Simulation summary

According to r²SCAN+U, VP₂O₇ (space group C2/c) (calculated at 300 K) has a phonon thermal conductivity of 7.4 W/m-K, an isotope-pure lattice thermal conductivity (LTC) of 7.4 W/m-K, a lattice thermal conductivity at a grain size of 100 nm of 5.0 W/m-K, a phonon thermal diffusivity D_ph of 3.4 mm²/s, a C_V per unit volume of 2.14 MJ/(m³ K) and an anharmonic linewidth/frequency (heat-capacity-weighted, %) of 1.3.

At the r²SCAN+rVV10 level, MnPd₂O₆ (space group P3̄1m) (calculated at 600 K) shows a κ_L,a of 65 W/m-K, a lattice thermal conductivity along the b axis of 65 W/m-K and a κ_ph ∥ c of 3.0 W/m-K.

At the r²SCAN level, CuWO₄ (space group P1̄) (calculated at 300 K) shows a phonon thermal conductivity of 6.1 W/m-K, an isotope-pure lattice thermal conductivity (LTC) of 6.2 W/m-K, a lattice thermal conductivity at a grain size of 100 nm of 4.0 W/m-K, a phonon thermal diffusivity D_ph of 2.4 mm²/s, a C_V per unit volume of 2.53 MJ/(m³ K) and an anharmonic linewidth/frequency (heat-capacity-weighted, %) of 2.0.

According to r²SCAN+rVV10, ZrS₃ (space group P2₁/m) (calculated at 600 K) has a phonon thermal conductivity of 5.5 W/m-K, an isotope-pure lattice thermal conductivity (LTC) of 5.5 W/m-K, a lattice thermal conductivity at a grain size of 100 nm of 3.8 W/m-K, a phonon thermal diffusivity D_ph of 2.8 mm²/s, a C_V per unit volume of 1.92 MJ/(m³ K) and an anharmonic linewidth/frequency (heat-capacity-weighted, %) of 2.8.